DFT results

r2SCAN run on MoAl2 (Cmcm) finished: volume = 15.0 Å³ per atom
r²SCAN+rVV10 run on SrIrIn4 (Pmma) finished: volume = 23.8 Å³ per atom
HSE06 run on HgIn4P4S (R3m) finished: volume = 25.8 Å³ per atom
r2SCAN run on Cu2MoO5 (C2/m) finished: volume = 13.3 Å³ per atom